Computed values

Q: What does PBEsol give for HfPtScZn (P4mm)?
A: The cell volume per atom is 18 Å³/atom.

Q: What does optB88-vdW give for BaSi₃Zn₄ (P4/mmm)?
A: The heat of formation is -0.2 eV/atom.

Q: What does HSE06 give for O₆Ra₂SnZr (Fm3̄m) (+2% equibiaxial strain in (001), other strain components zero)?
A: The calculated direct gap Eg,dir is 5.032 eV.

Task: estimate the WC result for Pb₃SSeTe₃Zn₂ (Cm) (remark: doubtful: it includes the strain energy of another functional's geometry).
Answer: heat of formation -0.3 eV/atom

Task: estimate the HSE06 result for CuIn (P63/mmc) (remark: without LO-TO splitting).
Answer: highest optical phonon frequency at Γ 225 cm⁻¹

Q: What does PET-OMAD-S (machine-learned potential) give for Sr2Pd2Ag (C2/m)?
A: The cell volume per atom is 24 Å³/atom.

Task: estimate the SevenNet-0 (machine-learned potential) result for CsF₆KSb (P3m1).
Answer: GH 5.28 GPa, modulus of elasticity (Hill average) 14.30 GPa, elastic constant C11 30.22 GPa, elastic constant C12 15.72 GPa, elastic constant C13 9.21 GPa and elastic constant C33 22.61 GPa

Q: What does LDA (VWN) give for H₂SSr₂ (I4/mmm)?
A: The effective mass of electrons is 0.43 m₀.

Q: What does HSE06 give for AgGa₂LiS₄ (I4̄2m) ((001) in-plane biaxial strain of +1.2%)?
A: The unit cell dimension a is 5.346 angstrom, the c-axis lattice parameter is 11.74 angstrom, the density ρ is 3.786 g/cc, the nearest-neighbor distance averaged over all atoms is 2.353 angstrom, the distance from silver to the closest atom in its first coordination shell is 2.543 angstrom and the longest Ag–neighbour distance in the first coordination sphere is 2.543 angstrom.

Q: What does PBEsol give for AgHg₂InSe₄ (I4̄2m)?
A: The cell volume per atom is 28 Å³/atom.

Q: What does TASK give for Hf₂LiN₃ (P3̄m1)?
A: The calculated direct gap Eg,dir is 3.634 eV.

Q: What does PBEsol give for Ga₃Hf₂W (R3̄m)?
A: The bulk modulus K is 159 GPa.

Q: What does HSE06 give for CoPtW (Imm2)?
A: The calculated band gap is 0.0 eV.

Task: estimate the PBEsol result for caesium tin bromide (I4/mcm).
Answer: heat of formation -1.4 eV/atom

Task: estimate the SevenNet-l3i5 (machine-learned potential) result for SiN2 (Pa-3) (-2% uniaxial strain along [111]).
Answer: cell volume per atom 7 Å³/atom

Task: estimate the AM05 result for Al₃PdSr (Fmm2).
Answer: cell volume per atom 21 Å³/atom

Task: estimate the r2SCAN result for Cd5ZnSe2Te4 (P3m1) (remark: without LO-TO splitting).
Answer: highest optical phonon frequency at Γ 193 cm⁻¹

Task: estimate the r²SCAN-L result for L12 Cu₃Pt ((001) in-plane biaxial strain of +1.2%).
Answer: electronic density of states near the Fermi level (within about 0.2 eV) 0.455 states/eV per atom, E_strain 1.991 meV atom⁻¹ and mean in-plane stress σ∥ (positive = tensile) 1.588 GPa

Q: What does DD-RSH-CAM give for Li₃Se₄Ta (P4̄3m) (same cell size and shape as Li₃VSe₄)?
A: The calculated band gap is 4.6 eV.

Task: estimate the PBEsol result for ScPdAuZn (F-43m).
Answer: elastic constant C44 50.85 GPa, direction-averaged Drude plasma frequency 6.228 eV, mean ρ0 × λ over crystal directions 9.381 10⁻¹⁶ Ω m² and Voigt-Reuss-Hill Poisson ratio ν_VRH 0.406

Q: What does LDA give for AlAuNb (P6₃/mmc)?
A: The lowest ω_opt(Γ) (< 0 if imaginary) is 73.91 cm⁻¹.

Q: What does r²SCAN+rVV10 give for 2H-tungsten(IV) telluride ((0001) in-plane biaxial strain of +1.6%)?
A: The lowest ω_opt(Γ) (< 0 if imaginary) is 21.39 cm⁻¹.

Task: estimate the PBEsol result for GeSn (P3m1) (at a pressure of 4.5 GPa).
Answer: electronic density of states near the Fermi level (within about 0.2 eV) 0.151 states/eV per atom

Task: estimate the HSE06 result for Au₂SrZn₂Zr (P3̄m1).
Answer: electronic density of states near the Fermi level (within about 0.2 eV) 0.527 states/eV per atom